Calculated properties

W3Mo2 (space group No. 69), -2% (001) biaxial strain; DFT-PBE; density of states within about 0.2 eV of the Fermi level 0.511 states/eV per atom; energy relative to the unstrained cell 21.69 meV/atom; mean in-plane stress, positive in tension -11.22 GPa
RuCoAl2 (space group No. 123); DFT-PBEsol; elastic constant C13 144.3 GPa; elastic constant C33 342.4 GPa; elastic constant C44 134.2 GPa; Poisson's ratio (Hill average) 0.258; longitudinal speed of sound in a polycrystal 7.060 km/s; transverse speed of sound in a polycrystal 4.031 km/s
CoRuNiSi6 (space group No. 156); DFT-r2SCAN; calculated band gap 0.00 eV
B6N5P (space group No. 155); DFT (LDA) (remark: doubtful: it includes the strain energy of another functional's geometry); formation energy -1.18 eV/atom
CdBi2Se4, sheet; DFT-r2SCAN; mean in-plane Young's modulus of the sheet 86.76 N/m
Li3Ni3AgO8 (space group No. 166); SevenNet-l3i5 (machine-learned potential); lowest optical phonon at the zone centre (negative if imaginary) -147.8 cm⁻¹
Al4Ga3BN8 (space group No. 6); rev-vdW-DF2 (remark: doubtful: it includes the strain energy of another functional's geometry); formation energy -1.05 eV/atom
YAlSe3 (space group No. 167); PW91 (remark: doubtful: it includes the strain energy of another functional's geometry); energy relative to the Imma structure 25.05 meV/atom
InGaO3 (space group R-3c); PBE+D3(BJ); calculated smallest direct gap 1.245 eV; vs measured: InGaO3 (β-Ga2O3 type, C2/m): band gap = 3.3 eV (approximate)
rocksalt scandium arsenide; DFT-PBE; density of states within about 0.2 eV of the Fermi level 0.136 states/eV per atom; shear modulus (Hill average) 54.69 GPa; Young's modulus (Hill average) 135.4 GPa; elastic constant C11 194.0 GPa; elastic constant C12 32.40 GPa; elastic constant C44 41.92 GPa
Zr2N2O (space group No. 139); PET-MAD-S 1.6 (machine-learned potential); lowest optical phonon at the zone centre (negative if imaginary) 159.5 cm⁻¹
PdSeS (space group No. 29); DFT-PBE (remark: doubtful); density of states within about 0.4 eV of the Fermi level 0.200 states/eV per atom